Simulation summary

formula & symmetry & system & functional & result \\
\hline
CdCl2 & - & sheet, two layers, turned 180°, Cl over a deeper Cl & PBE+D3 & bilayer binding energy 0.168 J/m² \\
CoNiTa$_4$ & P4/mmm, No. 123 & m/n superlattice, m = 1, n = 1 & DFT (PBEsol) & average volume per atom 16.9 Å3/atom \\